Simulation summary

Q: What does HSE06 give for Hf4P (space group Pm-3m)?
A: The E_f is -0.30 eV/atom.

Q: What does r2SCAN give for HgInSbSe (space group R3m)?
A: The E_f is -0.27 eV/atom.

Task: estimate the LDA result for Ca3Ir2Au (space group P4/mmm, no. 123) (remark: doubtful: it includes the strain energy of another functional's geometry).
Answer: E_f -0.38 eV/atom

Task: estimate the PBEsol result for SrPdAuAg (space group I-4m2).
Answer: E_f -0.31 eV/atom

Task: estimate the r2SCAN result for PbMgSnSe3 (space group Imm2, no. 44).
Answer: E_f -0.80 eV/atom

Q: What does LDA give for Cs2TaOI4Br (space group I4mm, no. 107) (remark: doubtful: it includes the strain energy of another functional's geometry)?
A: The E_f is -1.63 eV/atom.

Task: estimate the HSE06 result for LuAgF4 (space group P4/mmm, no. 123).
Answer: E_f -3.19 eV/atom

Q: What does PBEsol give for NiGaAs (space group P4/nmm)?
A: The E_f is -0.21 eV/atom.

Q: What does PBEsol give for ordered Ge0.8Si0.2 (space group I4/mmm, no. 139)?
A: The E_f is 0.27 eV/atom.

Task: estimate the r2SCAN result for Hf2Zr2CN3 (space group P-3m1, no. 164).
Answer: E_f -1.65 eV/atom

Task: estimate the r²SCAN+SOC result for InGa5P3Bi3 (space group P3m1, no. 156).
Answer: E_f -0.09 eV/atom

Task: estimate the r2SCAN result for CaLaAuNi (space group Amm2, no. 38).
Answer: E_f -0.49 eV/atom

Task: estimate the PBEsol result for Ba6MgZnO8 (space group R32).
Answer: E_f -2.43 eV/atom

Q: What does r2SCAN give for InAl3P2Sb2 (space group R3m, no. 160)?
A: The E_f is -0.38 eV/atom.

Task: estimate the PBEsol result for ordered Cd0.25Zn0.75Se (space group Pmm2, no. 25).
Answer: E_f -0.63 eV/atom

Q: What does RPA@PBEsol give for FeNi5 (space group P-62m, no. 189) (remark: doubtful: it includes the strain energy of another functional's geometry)?
A: The E_f is -0.05 eV/atom.